Sn2GeC (No. 187); PET-OMAD-S (machine-learned potential); elastic constant C44: 12.48 GPa; νH: 0.335; polycrystalline longitudinal sound velocity: 3.320 km/s; vt (polycrystal): 1.653 km/s; θD from elastic constants: 195.7 K
Mo3Co3Al2 intermetallic (No. 155); MACE-MPA-0 (machine-learned potential); elastic constant C44: 57.11 GPa; νH: 0.384; polycrystalline longitudinal sound velocity: 5.880 km/s; vt (polycrystal): 2.555 km/s; θD from elastic constants: 363.0 K
GeSi5C6 (No. 115); PET-MAD-S 1.6 (machine-learned potential); elastic constant C44: 224.6 GPa; νH: 0.169; empirically predicted hardness HV: 25.88 GPa; polycrystalline longitudinal sound velocity: 10.76 km/s; vt (polycrystal): 6.787 km/s; θD from elastic constants: 1012 K
NaGeBi (P63mc); PET-OMat-S (machine-learned potential); elastic constant C44: 6.63 GPa; νH: 0.297; polycrystalline longitudinal sound velocity: 2.611 km/s; vt (polycrystal): 1.403 km/s; θD from elastic constants: 148.6 K
TlRbLa2O4 (P-6m2); MACE-MPA-0 (machine-learned potential); elastic constant C44: 12.47 GPa; νH: 0.351; polycrystalline longitudinal sound velocity: 3.785 km/s; vt (polycrystal): 1.814 km/s; θD from elastic constants: 224.1 K
Ta2V2Si4As3P (No. 107); PET-OMat-S (machine-learned potential); elastic constant C44: 102.9 GPa; νH: 0.219; polycrystalline longitudinal sound velocity: 6.334 km/s; vt (polycrystal): 3.798 km/s; θD from elastic constants: 505.8 K
MgCu8 intermetallic (No. 139); PET-OMAD-S (machine-learned potential); elastic constant C44: 78.20 GPa; νH: 0.329; polycrystalline longitudinal sound velocity: 4.896 km/s; vt (polycrystal): 2.469 km/s; θD from elastic constants: 360.4 K
MgAu8 intermetallic (No. 139); MACE-MPA-0 (machine-learned potential); elastic constant C44: 28.78 GPa; νH: 0.418; polycrystalline longitudinal sound velocity: 3.030 km/s; vt (polycrystal): 1.136 km/s; θD from elastic constants: 146.4 K
Mo2CrMn intermetallic (No. 225); r²SCAN; elastic constant C44: 99.49 GPa; νH: 0.323; polycrystalline longitudinal sound velocity: 6.748 km/s; vt (polycrystal): 3.448 km/s; θD from elastic constants: 485.2 K
tungsten oxide (WO3) (No. 167); r²SCAN; elastic constant C44: 56.66 GPa; νH: 0.033; polycrystalline longitudinal sound velocity: 4.473 km/s; vt (polycrystal): 3.109 km/s; θD from elastic constants: 426.3 K [experiment: WO3 (phase not stated): Debye temperature = 380 K (1 to 55 K, calorimetric, heat capacity)]
TiSiSe (No. 129); GGA-PBEsol; elastic constant C44: 95.44 GPa; νH: 0.209; polycrystalline longitudinal sound velocity: 6.632 km/s; vt (polycrystal): 4.021 km/s; θD from elastic constants: 527.7 K
calcium cobalt ruthenium germanide (CaCoRuGe2) (No. 119); MACE-MPA-0 (machine-learned potential); elastic constant C44: 48.09 GPa; νH: 0.283; polycrystalline longitudinal sound velocity: 4.904 km/s; vt (polycrystal): 2.699 km/s; θD from elastic constants: 344.3 K
BaCaY4O8 (F-43m); GGA-PBEsol; elastic constant C44: 50.57 GPa; νH: 0.348; polycrystalline longitudinal sound velocity: 5.932 km/s; vt (polycrystal): 2.866 km/s; θD from elastic constants: 377.4 K
hafnium zirconium niobium selenide (HfZrNbSe6) (No. 156); PET-OMat-S (machine-learned potential) (remark: doubtful: it relaxed to a cell whose proportions differ from the given one's by over 8%); elastic constant C44: 46.26 GPa; νH: 0.415; polycrystalline longitudinal sound velocity: 3.958 km/s; vt (polycrystal): 1.508 km/s; θD from elastic constants: 178.4 K
HfNi7 (P-6m2); PET-OMat-S (machine-learned potential); elastic constant C44: 57.66 GPa; νH: 0.341; polycrystalline longitudinal sound velocity: 5.157 km/s; vt (polycrystal): 2.536 km/s; θD from elastic constants: 372.3 K
vanadium aluminum nitride (V2AlN) (No. 194); PET-OMat-S (machine-learned potential); elastic constant C44: 119.7 GPa; νH: 0.228; polycrystalline longitudinal sound velocity: 7.816 km/s; vt (polycrystal): 4.640 km/s; θD from elastic constants: 671.8 K
hafnium palladium antimonide (Hf2PdSb3) (No. 115); PET-OMat-S (machine-learned potential); elastic constant C44: 36.86 GPa; νH: 0.342; polycrystalline longitudinal sound velocity: 3.686 km/s; vt (polycrystal): 1.806 km/s; θD from elastic constants: 214.5 K
Ca2LiGe3Al4 (No. 115); MACE-MPA-0 (machine-learned potential); elastic constant C44: 5.33 GPa; νH: 0.380; polycrystalline longitudinal sound velocity: 4.359 km/s; vt (polycrystal): 1.916 km/s; θD from elastic constants: 236.6 K
ScTi5Fe4Cu2 intermetallic (No. 139); MACE-MPA-0 (machine-learned potential); elastic constant C44: 58.25 GPa; νH: 0.319; polycrystalline longitudinal sound velocity: 5.809 km/s; vt (polycrystal): 2.993 km/s; θD from elastic constants: 416.5 K
cobalt nickel ruthenium germanide (CoNi4Ru2Ge4) (No. 156); PET-OMat-S (machine-learned potential); elastic constant C44: 32.59 GPa; νH: 0.395; polycrystalline longitudinal sound velocity: 5.055 km/s; vt (polycrystal): 2.110 km/s; θD from elastic constants: 300.9 K
cobalt palladium nitride (CoPdN3) (No. 161); PET-OMAD-S (machine-learned potential); elastic constant C44: 126.7 GPa; νH: 0.301; polycrystalline longitudinal sound velocity: 7.375 km/s; vt (polycrystal): 3.938 km/s; θD from elastic constants: 622.0 K
gold zinc arsenide (AuZnAs) (No. 186); PET-OMat-S (machine-learned potential); elastic constant C44: 15.53 GPa; νH: 0.422; polycrystalline longitudinal sound velocity: 3.040 km/s; vt (polycrystal): 1.114 km/s; θD from elastic constants: 135.8 K
FePb4 (P4/mcc), on the lattice of FeSn4; HSE (remark: doubtful); elastic constant C44: 1.40 GPa; νH: 0.435; polycrystalline longitudinal sound velocity: 3.102 km/s; vt (polycrystal): 1.050 km/s; θD from elastic constants: 126.4 K
rhodium boride (Rh2B3) (No. 194); MACE-MPA-0 (machine-learned potential) (remark: doubtful: it relaxed to a cell whose proportions differ from the given one's by over 8%); elastic constant C44: 108.6 GPa; νH: 0.325; polycrystalline longitudinal sound velocity: 6.606 km/s; vt (polycrystal): 3.367 km/s; θD from elastic constants: 526.9 K